atomic H adsorbed on Ru/Si-terminated CsCl-type RuSi(110) precovered with 12.3 Si per nm², surface cell area 0.97 nm² | rev-vdW-DF2 | nearest-neighbour H_ads–Si_surf distance: 1.52 angstrom
Si2H6 adsorbed at the bare (0001) face of β-Si3N4, adsorbed as the whole molecule, 0.67 per square nanometre | r2SCAN+rVV10 (remark: the surface is metastable, as it has a lower form; at best metastable, as a reacted form is lower in r2SCAN+rVV10) | shortest interfacial H-Si bond, adsorbate H to substrate Si: 1.65 angstrom | largest change in Si-H bond length on adsorption: 0.075 angstrom | largest change in silicon-silicon bond length on adsorption: -0.001 angstrom